At the PBEsol+D3(BJ) level, Ca2SrP2O8 [#166] (+2.4% axial strain in the [0001] direction) (remark: doubtful) shows a harmonic mean of the directional hole effective masses of 1.504 m₀.
At the MACE-MPA-0 (machine-learned potential) level, BeZn2 [Amm2] (+0.5% biaxial strain in the (100) plane) shows a mean atomic volume of 12.4 Å^3/atom.